## indium gallium aluminum arsenide InGaAl3As5 (space group #160), (0001)-plane biaxial strain: -0.75%
PBEsol+D3(BJ) results
calculated minimum direct energy gap: 0.369 eV